HSE06 run on V6RhCu (Pm-3), Pt substituting for Rh, 1 in 4 finished: density of states N(E) averaged over approximately E_F ± 0.4 eV = 0.707 states/eV per atom
r2SCAN run on Zn2Si2Bi3Sb (P1) finished: V/N = 29.7 Å³ per atom
PET-OMAD-S (machine-learned potential) run on HfPd12In3 (P4/mmm, no. 123), platinum replacing palladium (site 2 of 5), 1 out of 24 finished: substitution energy E_sub = 0.08 eV
r²SCAN+D4 run on K2Cu3Se4O12 (P-1, no. 2), neutral copper vacancy (site 1 of 2), 42-atom supercell, elemental reference states (remark: doubtful: it includes the strain energy of another functional's geometry) finished: ΔE_f = 2.98 eV
SOGGA run on Fe2Pt2PdMn2Ni (C2/m, no. 12) finished: calculated band gap = 0.00 eV
PBEsol run on Ba2NiF6 (P-3m1, no. 164) (remark: doubtful) finished: electron effective mass m* = 4.55 m_e
HSE06 run on LaVOSe2 (C2/m, no. 12), (010) slab, t_film = 3.9 Å (remark: doubtful) finished: calculated band gap = 1.54 eV
LDA run on Nb3Au (Pm-3n), Pb substituting for Nb, 1 in 24 finished: density of states N(E) averaged over approximately E_F ± 0.4 eV = 1.087 states/eV per atom
r2SCAN run on ordered Ta0.75Nb0.25Cr2 (P-4m2, no. 115) finished: ρ = 10.69 g/cm³, average nearest-neighbor distance = 2.571 Å, lattice parameter a = 4.867 Å, cell parameter along the c axis = 6.896 Å, average distance between Ta and its 16 nearest neighbours = 2.886 Å, average distance between Nb and its 16 nearest neighbours = 2.889 Å
MACE-MPA-0 (machine-learned potential) run on Mg4PdAl (I422) finished: V/N = 19.8 Å³ per atom
PBEsol run on BaMg3 (P63/mmc, no. 194), (0001) slab, t_film = 8.1 Å finished: surface energy σ = 0.52 J m⁻²
AM05 run on Li2BaSiSSe3 (Cm, no. 8), chlorine replacing selenium (site 1 of 2), 1 out of 12 finished: total spin moment per cell = 0.998 Bohr magnetons, largest local magnetic moment (spin contribution) = 0.246 Bohr magnetons
HSE06 run on ScPdSn (P-62c, no. 190), nickel replacing palladium (10-fold site), 1 out of 12 finished: density of states N(E) averaged over approximately E_F ± 0.4 eV = 0.285 states/eV per atom
r2SCAN run on Ta3Ru2Al (P4/mmm, no. 123), (110) slab, t_film = 8.4 Å finished: WF = 4.53 eV
HSE06 run on TiCoSi4 (R-3m, no. 166), nickel replacing silicon (6-fold site), 1 out of 16 finished: density of states N(E) averaged over approximately E_F ± 0.4 eV = 0.325 states/eV per atom
HSE06 run on V9Mo2 (C2/m, no. 12) finished: calculated band gap = 0.00 eV